{"formula": "Al4P3As", "sg": "P-4m2", "case": "+0.75% biaxial strain in the (001) plane", "xc": "mBJ", "calculated band gap [eV]": 2.26}